First-principles data

Calculations on K2MgS2 (Ibam) (gap: HSE06) with the Bethe-Salpeter equation (on r2SCAN's bands, from HSE06's gap) yield a first optically allowed excitonic transition energy (using the HSE06 bandgap) of 3.74 eV.

With the Bethe-Salpeter equation (on r2SCAN's bands, from HSE06's gap), we obtain for rhombohedral Ba2BiNbO6 (R-3, #148) (gap: HSE06) a first optically allowed excitonic transition energy (using the HSE06 bandgap) of 3.02 eV.

Calculations on monoclinic Sn2WO5 (P21/c, #14) (gap: HSE06) with the Bethe-Salpeter equation (on r2SCAN's bands, from HSE06's gap) yield a first optically allowed excitonic transition energy (using the HSE06 bandgap) of 2.63 eV.

With the Bethe-Salpeter equation (on r2SCAN's bands, from HSE06's gap), we obtain for rhombohedral Al3O3N (R-3m, #166) (gap: HSE06) a first optically allowed excitonic transition energy (using the HSE06 bandgap) of 5.48 eV.

Calculations on orthorhombic Mg3WN4 (Pmn21, #31) (gap: HSE06) with the Bethe-Salpeter equation (on r2SCAN's bands, from HSE06's gap) yield a first optically allowed excitonic transition energy (using the HSE06 bandgap) of 3.92 eV.

Calculations on Sr2CaTeO6 (P21/c) (gap: HSE06) with the Bethe-Salpeter equation (on r2SCAN's bands, from HSE06's gap) yield a first optically allowed excitonic transition energy (using the HSE06 bandgap) of 5.20 eV.